compound; space group; system; functional; computed energy gap [eV]; lab value
orthorhombic In₃AsS₂; Immm, orthorhombic; (001) surface plane, film 11.9 angstroms in thickness; DFT-PBEsol; 0.00; -
orthorhombic La₃RhAu; Cmcm, orthorhombic; (110) surface plane, film 11.7 angstroms in thickness; DFT-HSE06; 0.00; -
La2SnSe5; Pbam; (100) surface, 4.0 Å film; HISS+SOC; 1.70; bulk La2SnSe5 (phase not stated): optical gap 1.65 eV
Ba2LuWO6; Fm-3m; -; DFT-HSE06; 0.00; -
MgTaGe; -; (001)-cut slab, thickness t ≈ 14 Å (ordered-cell indices), Al substitution at the outermost Mg sites; HISS; 0.00; -
rhombohedral Sn₃S₄Se₂; R3, rhombohedral; -; GW (G₀W₀@r²SCAN); 2.18; -
Mg4Pt4ZnIn3; P-43m; -; r²SCAN+D3(BJ)-ATM; 0.00; -
Ta3Mo; -; (001) film, about 11 Å thick ({332} on the underlying cubic axes), with W for the outermost Ta; DFT-HSE06; 0.00; -
monoclinic In₃AlSb₄; C2/m, monoclinic; -; DFT-HSE06; 0.00; -
monoclinic La₅YC₃Se₃; Cm, monoclinic; -; HSEsol; 0.65; -
hexagonal ScAg₃Zn₂; P6₃/mmc, hexagonal; -; DFT-HSE06; 0.00; -
tetragonal Cs₂MgBr₄; I4/mmm, tetragonal; (100) surface plane, film 10.7 angstroms in thickness; SCAN+rVV10; 4.01; -
cubic Mg₃Ga; Pm3̄m, cubic; (311) surface plane, film 11.7 angstroms in thickness; DFT-HSE06; 0.00; -
triclinic Ag₃Zn₄Al₄; P1̄, triclinic; (100) surface plane, film 14.1 angstroms in thickness; DFT-HSE06; 0.00; -
Hf₂Co₂In; -; (100)-cut slab, thickness t ≈ 7 Å (ordered-cell indices), Mn substitution at the outermost Co sites; HSEsol; 0.00; -
orthorhombic TaW₃; Immm, orthorhombic; (100) surface plane, film 9.5 angstroms in thickness; DFT (LDA); 0.00; -
trigonal Ru₃CuAl₂; P3̄m1, trigonal; (101̄0) surface plane, film 10.9 angstroms in thickness; rev-vdW-DF2; 0.00; -
trigonal Pd₃V₂S₈; P3̄m1, trigonal; ultrathin sheet, 3L; mBEEF; 1.63; -
monoclinic Sr₂Pb₄I₁₁Br; Pm, monoclinic; -; DFT-HSE06; 3.01; -
perovskite strontium hafnium sulfide; -; -; HISS+SOC; 2.67; -
monoclinic Tl₂CSe₂S; Cc, monoclinic; -; DFT-HSE06; 2.20; -
orthorhombic Na₅InO₄; Pmmn, orthorhombic; (010) surface plane, film 15.2 angstroms in thickness; DFT-HSE06; 2.70; -
tetragonal La₄Y₄Sc; I4/mmm, tetragonal; (100) surface plane, film 10.6 angstroms in thickness; vdW-DF3-opt1; 0.00; -
tetragonal ScZr₂Zn₃; P4/mmm, tetragonal; (101) surface plane, film 12.4 angstroms in thickness; DFT-HSE06; 0.00; -